DFT results

We ran r2SCAN meta-GGA on a Heusler LiNi2Sn(331) slab (spin polarisation off) and found that its work function is 3.8 eV.

We ran r2SCAN meta-GGA on the (11-20) surface of Ta7Ru6B8 [P6/m] and found that its work function is 4.7 eV.

When a Zr2Zn3Al(21-31) slab [#166] is calculated with r2SCAN meta-GGA, the work function is 3.8 eV.

When the (01-18) surface of eta-Hf3N2 [R-3m] is calculated with r²SCAN+rVV10, the work function is 2.9 eV.

We ran r2SCAN meta-GGA on an YCu4Ga(131) slab [#65] and found that its work function is 4.0 eV.

We ran r2SCAN meta-GGA on the (001) surface of FeGaAl [P4/nmm] and found that its work function is 3.8 eV.

When an InV2O5(010) slab [#63] is calculated with r2SCAN meta-GGA, the work function is 4.7 eV.

When a Nb6Si5(010) slab [#72] is calculated with r2SCAN meta-GGA, the work function is 4.4 eV.